Simulation summary

Compound; Space group; Method; one-shot GW bandgap before subtracting the exciton binding energy [eV]
rock-salt KCl; Fm-3m; G0W0@r²SCAN, before the exciton; 8.60